- first intermediate in the aqueous cleavage of the Ge-Ge bond of GeH(GeH3)F-GeH3 (a cluster model of germanium) by HF2⁻, 3 further explicit waters, etchant at 1 mol/L, associative path; at this point: adduct: B3LYP-D4/C-PCM internuclear distance of the scissile Ge–Ge bond to the leaving group 2.439 angstrom
- diamond cubic Si in Fd-3m, C on Si's site next to Zn on Si's site, charge -2, atom: Zn with 1 C at 2.17 Å and 3 Si at 2.41 to 2.42 Å, part of the defect: HSE06 ΔSCF on r2SCAN geometries (remark: such values missed their lab check, which had only other elements; one k-point can split like atoms by about 0.3 eV) Zn 2p binding energy minus that of zinc substituting for silicon in charge state -2 0.17 eV
- appearance of O⁺ from gaseous SiOBr under electron impact (co-products: SiBr + 2 e⁻): PBE0-D3(BJ)//ωB97X-D3(BJ) (remark: not checked against measurements) thermochemical threshold Eth(0 K) 19.32 eV
- low-density amorphous InGaZnO4 (4.75 g/cm³), O atom (neighbours Ga at 1.83 Å (which has 4 O), Ga at 1.93 Å (5 O), Ga at 1.99 Å (5 O); 2.71 Å from the defect) at an O vacancy (charge +2; the missing O was bonded to 1 In and 2 Ga; nearest metals In at 2.0 Å, Ga at 2.7 Å, Ga at 3.0 Å, Ga at 3.2 Å and Ga at 3.7 Å): HSE06 ΔSCF on r2SCAN geometries (remark: not checked against measurements; a learned potential made the glass; includes a lasting rearrangement of the glass; without the cell's charged background, about 0.2 eV higher per unit of positive charge) O 1s binding energy relative to the average for oxygen in the defect-free film 0.24 eV
- gas-phase dissociative ionization e⁻ + IrMe3 → IrMe2⁺ + CH3 + 2 e⁻: r2SCAN-D4//ωB97X-D3(BJ) (remark: not checked against measurements; includes a large, rough spin-orbit shift) thermochemical threshold Eth(0 K) 10.44 eV
- the reaction cyclo[C(C(CH2)2)CHCHC(CH3)CHCH]* → cyclo[C(C(CH2)2)CCHC(CH3)CHCH]* + H* on Ru(10-15): rev-vdW-DF2 (remark: not checked against measurements) surface reaction energy ΔE, each adsorbate in its own cell -0.16 eV
- random fcc Cu0.917Zn0.083 alloy with an intrinsic stacking fault on (111), segregation not included: PBEsol on r2SCAN geometries (remark: the same calculation in r2SCAN missed its lab check) γSF 24.3 mJ/m²
- a-MoO3 with 4.1 OH/nm² (Mo native oxide model), reaction butanal → C4H7O* + H* (as an enolate), 1.46 nm² periodic slab model: r2SCAN+rVV10 (remark: this method missed its lab check on barriers; one patch of a glass that a learned potential made) activation energy Ea referenced to the adsorbed state 1.39 eV, transition-state energy relative to the separated reactants 0.32 eV
- gas-phase dissociation Ni(dmamp)2⁻ → Ni(dmamp) + dmamp⁻, dmamp: 1-dimethylamino-2-methyl-2-propoxo: ωB97M-V//ωB97X-D3(BJ) (remark: not checked against measurements) ΔE_diss(0 K) 2.81 eV
- amorphous InZnO_x (In/Zn = 1/5), Zn atom (bonded to 4 O; 3.51 Å from the defect) at an O vacancy holding one H (charge -1; as H on metal; the missing O was bonded to 4 Zn; nearest metals Zn at 1.8 Å, Zn at 1.9 Å, Zn at 2.2 Å, Zn at 2.8 Å and Zn at 3.4 Å): HSE06 on r2SCAN geometries (remark: such values missed their lab check; a learned potential made the glass; it may ionize in a larger cell; metals trap two of the electrons, and in HSE06 such forms are almost never as stable as charge +1) zinc-67 quadrupolar coupling C_Q 15.5 MHz
- non-crystalline HfO2 with 6.7 surface OH groups per square nanometer, reaction O-H* + Ru(EtCp)(NC4H4) → O-Ru(NC4H4)* + EtCpH (Ru(EtCp)(NC4H4) = (ethylcyclopentadienyl)(pyrrolyl)ruthenium), 1.19 nm² periodic slab model: ωB97M-V//r2SCAN+rVV10 (remark: r2SCAN+rVV10 missed its lab check on barriers; one patch of a glass that a learned potential made) activation energy Ea referenced to the adsorbed state 2.91 eV, transition-state energy relative to the separated reactants 0.88 eV
- titanium disilicide (TiSi2) in Fddd, Li_Si, Δμi ≤ 0 and vacancy E_f ≥ 0 as the only bounds on the rich limits, no limits from other compounds: DFT-r2SCAN (remark: not checked against measurements) heat of solution of bulk lithium at the Ti-rich limit 0.72 eV, heat of solution of bulk lithium at the Si-rich limit 1.51 eV
- the aqueous conversion of [B(H3SiO4)(OH)3]⁻ (tetrahedral, singlet, ligand bound by 1 O, protonated at O ×3) to [BO(H3SiO4)(OH)]⁻ (trigonal planar, singlet, ligand bound by 1 O, protonated at O ×3), balanced by liquid water; ligand, in any protonation state: silicate: ωB97M-V/SMD//B3LYP-D4 with no outer waters (remark: not checked against measurements) standard Gibbs energy difference (products − reactants) at 25 °C 12.5 kJ mol⁻¹
- the gas-phase ion-pair formation e⁻ + SiH3Cl → SiH2Cl⁺ + H⁻ + e⁻: CCSD(T)//ωB97X-D3(BJ) (remark: not checked against measurements) thermochemical threshold Eth(0 K) 11.03 eV
- interstitial O in amorphous In-Ga-Zn oxide (In:Ga:Zn = 10:1:1), at a site where it rests at charge 0 as a peroxide ion, with O bonded to Zn at 2.00 Å, In at 2.14 Å, and O bonded to In at 2.17 Å, In at 2.41 Å: DD-PBE0 (remark: a learned potential made the glass; not checked against measurements, and a related check on crystals missed; a single hole may be bound too weakly; one site in one model; a lower form of another sort isn't counted) trap depth Ec − Et (0/-1) 0.52 eV, trap depth Ec − Et (-1/-2) 1.25 eV, trap level Et − Ev (0/-1) 2.18 eV, trap level Et − Ev (-1/-2) 1.45 eV
- Ru_Ta substitutional defect in amorphous Ni50Ta50, arithmetic mean over sites: DFT-r2SCAN (remark: not checked against measurements; a learned potential made the glass; only 2 sites gave a value) substitution energy with bulk Ru and bulk Ta as reference states -0.57 eV
- amorphous Al2O3 with 7.2 OH per nm², MoCl5 adsorbed on a full inhibitor layer of pivalic acid (bound by tBuCOOH + OH* → C5H9O2* + H2O; 3.6 per nm²), 1.11 nm² cell, gas at 10 Pa: transition-state theory on rev-vdW-DF2//r2SCAN+rVV10 (remark: not checked against measurements; one patch of a glass that a learned potential made; the slab has a lower form; with estimated vibrations) log10 of the equilibrium site occupancy (fraction of sites) by the intact molecule at 400 °C, neglecting reactions -10.8
- amorphous Ga-Zn oxide (Ga:Zn = 1:1), Zn atom (neighbours O at 1.96, 2.00, 2.01 and 2.01 Å; nearest metal Ga at 2.69 Å; 2.57 Å from the defect) at an O vacancy (charge +1; the missing O was bonded to 2 Ga and 1 Zn; nearest metals Ga at 1.7 Å, Ga at 1.9 Å, Zn at 2.6 Å, Zn at 2.8 Å and Ga at 3.3 Å): DFT-r2SCAN (remark: a learned potential made the glass; it may ionize in a larger cell; this form is never the stable one in HSE06) atomic s spin population ρs in the PAW sphere 0.008 electrons, p-projected spin density integrated over the atomic PAW sphere 0.005 electrons, d-orbital spin population in the atom's PAW sphere 0.011 electrons
- gaseous MgMe(OH), name: hydroxo(methyl)magnesium: ωB97M-V//ωB97X-D3(BJ) C 2p character of the orbital vacated on vertical ionization 78 %, Mg 3s character of the orbital vacated on vertical ionization 10 %, root-mean-square orbital radius r_rms of the electron removed by vertical ionization 1.3 angstrom
- α-PbO2-type TiO2 with 1 Al and 1 Ta both substituting for Ti per 16 formula units, lowest in energy of the arrangements tried, cell shape and volume relaxed: DFT-PBEsol (remark: the same calculation in r2SCAN+rVV10 missed its lab check; these methods wrongly put other TiO2 phases below rutile; the α-PbO2-type cell's phonons weren't tested) ΔE_tot w.r.t. the rutile-type phase -15.5 meV per formula unit
- otherwise H-terminated Si(110), reaction GeH4(g) → GeH3* + H* (dissociative adsorption; GeH3 goes to the Si atom and H to the Ge atom) at two bonded surface atoms (bare Si and bare Ge), 1.25 nm² simulation cell: transition-state theory on HSE06-D3(BJ)//r2SCAN+rVV10 (remark: r2SCAN+rVV10 missed its lab check on barriers; a lower path may exist; one fragment hasn't reached its own site) lg(r/s⁻¹) per free surface site, gas → TS, 1 Torr, 400 °C 2.1, lg(r/s⁻¹) per free surface site, gas → TS, 1 Torr, 600 °C 2.5, lg(r/s⁻¹) per free surface site, gas → TS, 1 Torr, 800 °C 2.7, lg(r/s⁻¹) per free surface site, gas → TS, 1 Torr, 1000 °C 2.9, log10 of the rate constant in s⁻¹ from the adsorbed state at 400 °C 8.4, log10 of the rate constant in s⁻¹ from the adsorbed state at 600 °C 9.3
- surface reaction Mo(NH)F5(ads) → Mo(HF)NF4(ads) on Mo/N-terminated β-Mo2N(001): harmonic transition-state theory on rev-vdW-DF2 (remark: this method missed its lab check on barriers; a lower path, on which other bonds change too, may exist) log10 of the rate constant of the forward reaction in s⁻¹ at 200 °C 0.6, log10 of the rate constant of the forward reaction in s⁻¹ at 300 °C 2.8, log10 of the rate constant of the forward reaction in s⁻¹ at 400 °C 4.3, 300 °C reverse rate constant, log10(k/s⁻¹) 8.8
- decomposition of adsorbed CHCC to adsorbed CH and adsorbed C2 on Co/Si-terminated CoSi2(110): RPBE//rev-vdW-DF2 (remark: not checked against measurements) surface reaction energy ΔE, each adsorbate in its own cell 0.43 eV
- gas-phase dissociative electron attachment e⁻ + Ni(OMe)2 → Ni(OMe)⁻ + OCH3: ωB97M-V//ωB97X-D3(BJ) (remark: not checked against measurements; a ground state's spin is unsure; an electronic state is unsure) thermochemical threshold Eth(0 K) 2.43 eV
- H interstitial in amorphous In-Ga-Zn-O (In:Ga:Zn = 3:2:1), model 6 (174 atoms/cell): HSE06 (relaxed in HSE06) (remark: a learned potential made the glass; the activation energy is too high, to judge by measurements) minimax barrier for long-range diffusion starting at the lowest-energy site, charge state +1 1.39 eV
- dissociation of adsorbed PH3 into PH2* and H* on Si-terminated t-MoSi2(112) (tetragonal): optB88-vdW//rev-vdW-DF2 (remark: the same calculation in rev-vdW-DF2 missed its lab check; the saddle has no imaginary mode on a rigid slab) energy barrier for the surface reaction from the adsorbed initial state 0.21 eV, TS energy vs. gas-phase reactant -0.38 eV
- the gas-phase dissociative ionization e⁻ + Pt(C2H4)(CO)2 → Pt(C2H4)(CO)⁺ + CO + 2 e⁻: r2SCAN-D4//ωB97X-D3(BJ) (remark: not checked against measurements) thermochemical threshold Eth(0 K) 10.15 eV
- an isolated pair of neutral Si and Ca atoms, lowest electronic state found, the interaction energy over the bare nuclei's repulsion: scalar-relativistic r2SCAN (remark: not checked against measurements) screening function φ(0.15 Å) 0.370, screening function φ(0.2 Å) 0.283, screening function φ(0.25 Å) 0.223, screening function φ(0.3 Å) 0.183, screening function φ(0.35 Å) 0.152, screening function φ(0.4 Å) 0.123
- wurtzite GaN (0001) slab model (space group P63mc, 2 cation layers, no substrate), 2×2 supercell, 3 OH⁻ adsorbed on the positive surface and as many H⁺ on the negative surface per 35 Å² cell: r2SCAN+rVV10 (remark: not checked against measurements) mean bond distance from N to its 4 nearest-neighbor cations at the surface the polarization points toward 1.96 angstrom, average Bader charge on N atoms bonded to 4 cations at the positively polarized surface -1.60 e, mean bond length ⟨d⟩ between OH and its 1 cation neighbour on the face with positive bound charge 1.84 angstrom, average Bader charge of OH coordinated to 1 cation on the positively polarized surface -0.66 e, average M–(μ_2-OH) bond length at the P+ surface 2.00 angstrom, average Bader charge qB of OH bridging 2 cations on the positively polarised face -0.63 e
- a free-standing (10-10) film of 6 cation layers cut from wurtzite (P63mc) AlN, at -2% biaxial strain, bare: HSE06 on r2SCAN+rVV10 geometries (remark: not checked against measurements; the k-mesh can miss a band edge) EA (bulk band edge, mean of both faces) 0.80 eV
- gaseous CF2ClCF2Cl⁺, doublet, much stretched, cation of: 1,2-dichlorotetrafluoroethane: ωB97X-D3(BJ) (remark: DFT may falsely share the charge between the ion's pieces) Hirshfeld charge on each Cl atom 0.22 e, Hirshfeld charge on each C atom 0.22 e, Hirshfeld charge on each F atom 0.03 e, Hirshfeld spin density on each chlorine atom 0.13, Hirshfeld spin density on each carbon atom 0.23, Hirshfeld spin density on each fluorine atom 0.07
- magnesium monoxide (MgO), Bi_Mg, defect charge of +1: DFT-PBEsol d_Bi–O (6 nearest O) 2.25 angstrom, Bi–O bond-stretching force constant (6 nearest O neighbours) 6.6 eV/Å²